Compound & System & Functional & Remark & E$_{seg}$^FS of an interstitial solute from bulk Mo, solute kept at its as-cleaved position (negative = bound) [eV] \\
\hline
B at the Σ11 (113)[1-10] symmetric tilt grain boundary in bcc Mo & one solute atom per 0.99 nm² & DFT (r2SCAN) & not checked against measurements & -2.92 \\